According to r2SCAN+rVV10, CuGaGeTe₄ in I-4, #82 (T = 300 K) has an ω at 50% κ_ph accumulation of 36 cm⁻¹ and an ω at 90% κ_ph accumulation of 68 cm⁻¹.
At the HSE06 with spin–orbit coupling level, conduction electrons in Sn₂Ta₂O₇ in Fd-3m, #227 shows a Seebeck coefficient at 300 K and a carrier concentration of 1e+18 cm⁻³ of -659 μV K⁻¹, a Seebeck coefficient at 300 K and a carrier concentration of 1e+19 cm⁻³ of -461 μV K⁻¹, a Seebeck coefficient at 300 K and a carrier concentration of 1e+20 cm⁻³ of -271 μV K⁻¹ and a Seebeck coefficient at 300 K and a carrier concentration of 1e+21 cm⁻³ of -108 μV K⁻¹.